First-principles data

| compound | space group | system | functional | remark | result |
|---|---|---|---|---|---|
| inverse spinel Zn2SnO4 | Imma | interstitial Mg | r2SCAN | with one Zn atom pushed out of its site | volume change on inserting one Mg atom 23.5 Å³ |
| triclinic Al₇SbTe₁₆O₄₄ | P1 | - | r²SCANh | - | heat of formation -1.61 eV atom⁻¹ |
| tetragonal ordered CuIn₀.₅Ga₀.₅S₂ | I4̄2m | - | HSE06 | - | calculated smallest direct band-gap energy E_g,dir 1.43 eV; calculated energy gap including spin-orbit interaction 1.42 eV |
| rhombohedral Y₂IrTe | R3̄m | - | r²SCAN+rVV10 | - | bulk modulus B 78 GPa |